DFT results

At the PBEsol level, a neutral vacancy on the Tl sublattice (VTl) in Cl5Cs2Tl (space group I4mm) (32-atom supercell) shows a net μ_spin per cell of 1 Bohr magnetons and a maximum site-projected spin moment of 0.305 Bohr magnetons.

At the r2SCAN level, Hg substituting for Al in delafossite AgAlO2 (space group R-3m) (1 in 7) shows a net μ_spin per cell of 1 Bohr magnetons and a maximum site-projected spin moment of 0.150 Bohr magnetons.

At the mBJ level, Ni at the Te position (NiTe) in O2Te (space group P2_12_12_1) (25% Ni substitution) shows a net μ_spin per cell of 2 Bohr magnetons and a maximum site-projected spin moment of 1.788 Bohr magnetons.

According to r2SCAN, Bi at the Te position (BiTe) in Ga2S2Te (space group I4_1md) (on 1 of 8 sublattice sites) has a net μ_spin per cell of 1 Bohr magnetons and a maximum site-projected spin moment of 0.364 Bohr magnetons.

According to PBEsol, a neutral vacancy on the Al sublattice (VAl) (next to 1 Ag, 2 Al, 3 Cu and 6 Ti) in AgAl4Cu3Ti4 (space group Amm2) (36-atom supercell) (remark: doubtful) has a net μ_spin per cell of 12.16 Bohr magnetons.

According to GAM, Bi at the Zn position (BiZn) in wurtzite-derived N2SiZn (on 1 of 8 sublattice sites) has a net μ_spin per cell of 1 Bohr magnetons and a maximum site-projected spin moment of 0.325 Bohr magnetons.

At the r2SCAN+D3(BJ) level, I substituting for Se in La2OSeF2 (space group R-3m) (1 in 6) (remark: doubtful: the run may have ended in a false, metastable or unconverged electronic or spin state) shows a net μ_spin per cell of 0.001 Bohr magnetons and a maximum site-projected spin moment of 0.000 Bohr magnetons.

According to GAM, a neutral vacancy on the H sublattice (VH) in Cs2H6MnNa (space group P-3m1) (30-atom supercell) has a net μ_spin per cell of 13 Bohr magnetons and a maximum site-projected spin moment of 4.117 Bohr magnetons.

According to r2SCAN, Zr at the Sc position (ZrSc) (site 2 of 2) in ordered Sc0.4In0.2Al0.4N (space group I4mm) (on 1 of 10 sublattice sites) (remark: doubtful) has a net μ_spin per cell of 0.330 Bohr magnetons and a maximum site-projected spin moment of 0.060 Bohr magnetons.

At the r2SCAN+D3(BJ) level, Sb at the Se position (SbSe) in cubic Na3PSe4 (on 1 of 16 sublattice sites) shows a net μ_spin per cell of 1 Bohr magnetons and a maximum site-projected spin moment of 0.277 Bohr magnetons.

According to r2SCAN+D3(BJ), a neutral Te interstitial in Mo3S3Se2Te (space group P3m1) (36-atom cell) (remark: doubtful) has a net μ_spin per cell of 0.125 Bohr magnetons and a maximum site-projected spin moment of 0.040 Bohr magnetons.

According to DSH, a neutral vacancy on the Cs sublattice (VCs) in CsLaSTe (space group R3m) (28-atom supercell) (remark: doubtful) has a net μ_spin per cell of 1 Bohr magnetons.